m-hafnium(IV) oxide, Ba at the Hf position next to Ti at the Hf position, charge -1, spin 1/2, about C1 symmetry, nucleus: O with 1 Ti at 1.85 Å, 1 O at 2.04 Å, 1 Hf at 2.12 Å and 1 Ba at 2.51 Å, 2.04 Å from the atom with the most spin / DFT-HSE06 (remark: this charge is never the stable one) / net p-electron spin within the atom's projector augmented-wave sphere: 0.312 electrons
c-boron nitride, Zn at the B position, charge 0, spin 1/2, about C3v symmetry, nucleus: N with 4 B at 1.56 to 1.57 Å, 2.38 Å from the atom with the most spin, mean of 3 alike / DFT-HSE06 / net p-electron spin within the atom's projector augmented-wave sphere: 0.043 electrons
HfZrO4 (space group Pc), Pt on Hf's site, polar orthorhombic phase, Hf and Zr in alternate (001) planes, charge -3, spin 1/2, about C1 symmetry, nucleus: O with 1 Pt at 2.00 Å, 2 Zr at 2.04 to 2.44 Å and 1 Hf at 2.20 Å, 2.0 Å from the atom with the most spin, mean of 2 alike / DFT-HSE06 (remark: this charge is never the stable one) / net p-electron spin within the atom's projector augmented-wave sphere: 0.005 electrons
magnesium monoxide (MgO), B at the Mg position next to Li at the Mg position, charge -1, spin 1/2, about Cs symmetry, nucleus: O with 1 B at 1.51 Å, 4 Mg at 2.07 to 2.33 Å and 1 Li at 2.13 Å, 1.51 Å from the atom with the most spin, mean of 2 alike / DFT-HSE06 / net p-electron spin within the atom's projector augmented-wave sphere: 0.024 electrons
monoclinic gallium sesquioxide, Li at the Ga position next to a vacancy on the O sublattice, charge -1, spin 1/2, on the O site with 3 Ga at a mean 1.91 Å and the Ga site with 6 O at a mean 2.00 Å, about C1 symmetry, nucleus: O with 3 Ga at 1.84 to 1.95 Å, 3.53 Å from the atom with the most spin / DFT-HSE06 (remark: this charge is never the stable one) / net p-electron spin within the atom's projector augmented-wave sphere: 0.010 electrons
wurtzite AlN (space group P63mc), B on Al's site next to Li on Al's site, charge 0, spin 1, about C1 symmetry, nucleus: N with 1 B at 1.61 Å, 2 Al at 1.96 to 1.98 Å and 1 Li at 2.33 Å, with the most spin / DFT-HSE06 / net p-electron spin within the atom's projector augmented-wave sphere: 0.507 electrons